Computed values

Compound; Symmetry; Case; Theory; Nearest-neighbor distance averaged over all atoms [Å]; Mean distance d_avg of the 3 nearest atoms from the Te site [Å]
NbOTe; Cmmm; on the lattice of NbOSe; PBE; 2.236; 2.589